| formula | system | functional | result |
|---|---|---|---|
| Si(111), with one H on each top Si atom | etch step (*Si)3Si• + SF6(g) → (*Si)3SiF + SF5(g) (the dangling bond taking F from SF6), 1.15 nm² cell | r2SCAN+rVV10 | ZPE correction to E_a (adsorbed state → TS) -0.09 eV; change in zero-point energy from the separated reactants to the transition state -0.09 eV; ΔZPE for reactant adsorption 0 eV; vibrational zero-point energy of the separated products relative to that of the separated reactants -0.08 eV |
| otherwise uncovered Si(001)-2×1 surface, one Ge atom buried just below the reacting site | reaction H* + H* → H2(g) (recombinative desorption) at the two atoms of one dimer (Si-H and Si-H), lateral cell area of 2.36 nm² | r2SCAN+rVV10 | zero-point energy correction to the activation energy -0.11 eV; zero-point energy correction to the reaction energy to the separated products -0.16 eV |